Compound & Symmetry & System & Functional & Remark & Result \\
\hline
bare bixbyite In2O3(111) & - & reaction InCl3(py)* + pyridine(g) → InCl3(py)2* (py = pyridine) at a top In atom (originally bonded to 5 O), 1.78 nm² cell & ωB97M-V//r²SCAN+rVV10 & not checked against measurements; a state may be metastable & reaction energy of the ligand's uptake -1.22 eV \\
NH3/Ti5Si3(0001) with mixed Si/Ti termination & - & - & rev-vdW-DF2 & the program warned about an electronic state & shortest bond from adsorbate N to surface Ti 2.24 Å; N-H bond length within the adsorbate 1.02 Å \\
the reaction TiBr4* + H* → TiBr3* + HBr* on Si-terminated C54-TiSi2(111) & - & - & rev-vdW-DF2 & this method missed its lab check & activation barrier from the separately adsorbed reactants 1.26 eV \\
boron interstitial at the coincident-site interface joining RhAl(110) to the O-terminated α-quartz-type SiO2(0001) face & - & one impurity atom per 1.25 nm², near-coincidence match of 10:6 surface cells, in-plane rotation 0°, misfit accommodated by straining SiO2 0.9% and -1.1% & r2SCAN & not checked against measurements; an idealized interface, with no sites tried inside the SiO2; the partner has distorted; a lower structure may exist; the conductor would break within itself first; the fracture surfaces are metastable; the bare oxygen-rich face may have a lower form & free-surface segregation energy from an interstitial site in bulk RhAl (negative if bound) (solute on the RhAl fracture surface) -4.86 eV \\
monoclinic ZrO2 & P21/c & Ru on Zr's site, charge -2, atom: O with 3 Zr at 2.07 to 2.13 Å, 2.9 Å from the defect & PBEsol ΔSCF on r²SCAN geometries & such values missed their lab check & core-level O 1s binding-energy shift (relative to the same site in the perfect crystal) -0.96 eV; core-level O 1s binding-energy shift (relative to the mean over O's sites in the perfect crystal) -0.74 eV \\
amorphous In-Zn oxide (In:Zn = 1:5) & - & O atom (bonded to 1 In and 3 Zn; 2.73 Å from the defect) at interstitial H (charge -1; as a hydroxyl; nearest metals Zn at 2.4 Å, Zn at 2.5 Å, Zn at 2.5 Å, Zn at 2.6 Å and Zn at 2.7 Å) & r2SCAN & such values missed their lab check; a learned potential made the glass; metals trap two of the electrons, and in HSE06 such forms are almost never as stable as charge +1; includes a lasting rearrangement of the glass & quadrupole coupling C_Q of ¹⁷O -1.33 MHz; field-gradient asymmetry η 0.52 \\
amorphous In-Ga-Zn-O (In:Ga:Zn = 1:3:6) & - & O atom (bonded to 1 Ga and 3 Zn; 3.51 Å from the defect) at interstitial H (charge -1; as a hydroxyl; nearest metals Zn at 2.4 Å, Zn at 2.4 Å, Zn at 2.6 Å, Ga at 2.7 Å and Ga at 2.8 Å) & LAK on r²SCAN geometries & such values missed their lab check; a learned potential made the glass; metals trap two of the electrons, and in HSE06 such forms are almost never as stable as charge +1; includes a lasting rearrangement of the glass & quadrupole coupling C_Q of ¹⁷O 2.70 MHz \\
aqueous-phase [SeO3(OH)]− & - & tetrahedral geometry, singlet state & ωB97M-V/SMD//B3LYP-D4 with 12 explicit outer waters & - & mean total intrinsic atomic orbital charge on the outer waters -0.20 e \\
zinc-blende SiGe & F-43m & Ga on Si's site next to a vacancy of Si, an ordered alloy, net spin 0 μB at charge -1 and 1 μB at charge -2 & DD-r²SCAN & the same atoms are lower as another defect; the spin is unsure; the pair isn't bound at some charges; such values missed their lab check & relaxation energy (charge -1, from the geometry of charge -2) 0.09 eV; Huang Rhys factor (charge -1, from the geometry of charge -2) 6.6; effective phonon energy (charge -1, along the -1/-2 configuration coordinate) 13 meV; relaxation energy (charge -2, from the geometry of charge -1) 0.10 eV; Huang Rhys factor (charge -2, from the geometry of charge -1) 7.4; effective phonon energy (charge -2, along the -1/-2 configuration coordinate) 14 meV \\
amorphous In-Ga-Zn-O (In:Ga:Zn = 2:1:1) & - & O atom (neighbours Zn at 1.99 Å (which has 4 O), In at 2.13 Å (4 O), In at 2.26 Å (6 O), In at 2.38 Å (5 O); 2.69 Å from the defect) at interstitial H (charge 0; as H on metal; nearest metals In at 1.9 Å, Ga at 2.5 Å, In at 3.0 Å, Zn at 3.2 Å and In at 3.3 Å) & r2SCAN & a learned potential made the glass; the structure isn't a minimum in HSE06; this form is never the stable one in HSE06 & isotropic ¹⁷O hyperfine coupling -20.4 MHz; principal ¹⁷O hyperfine value (smallest in size) 6.6 MHz; principal ¹⁷O hyperfine value (middle in size) 6.6 MHz; principal ¹⁷O hyperfine value (largest in size) -74.6 MHz \\
rutile stannic oxide & No. 136 & In–H defect pair (In_Sn–H_i), charge 0, C1 symmetry, local vibrational mode: the 2nd highest of 3, a bend or wag of H across its bond to O & PBEsol at r²SCAN's lattice & - & harmonic wavenumber 1162 cm-1 \\
2H-aluminium nitride & - & N on the Al site (NAl), charge -2, spin 1, about Cs symmetry, nucleus: N with 1 N at 1.33 Å and 3 Al at 1.92 to 1.93 Å, 1.33 Å from the atom with the most spin & DD-PBE0 on HSE06 geometries & - & isotropic ¹⁴N hyperfine coupling a -0.50 MHz; axial ¹⁴N hyperfine coupling b (A∥ = a + 2b) -3.85 MHz; quadrupole coupling eQVzz/h of ¹⁴N 2.12 MHz; net spin on the atom (in its Voronoi cell) 0.302 electrons \\